Simulation summary

gas-phase SnCl₂⁺ production via e⁻ + SnCl₂(OH₂) → SnCl₂⁺ + H₂O + 2e⁻
functional: B2GP-PLYP-D3(BJ)//ωB97X-D3(BJ)
remark: not checked against measurements
thermochemical threshold energy at 0 K: 10.59 eV

Rh(SiH₃)⁻ + CO channel of dissociative attachment to Rh(SiH₃)(CO) in the gas phase
functional: B2GP-PLYP-D3(BJ)//ωB97X-D3(BJ)
remark: not checked against measurements; spin-contaminated
thermochemical threshold energy at 0 K: 1.26 eV

electron-induced dipolar dissociation of gaseous SiFBr₃ into Br⁻ and SiFBr₂⁺
functional: PBE0-D3(BJ)//ωB97X-D3(BJ)
remark: not checked against measurements
thermochemical threshold energy at 0 K: 8.59 eV

gas-phase dissociative electron attachment e⁻ + OtBu → Me2CO + CH3⁻, parent molecule: tert-butoxyl radical
functional: B2GP-PLYP-D3(BJ)//ωB97X-D3(BJ)
remark: not checked against measurements
thermochemical threshold energy at 0 K: 0.03 eV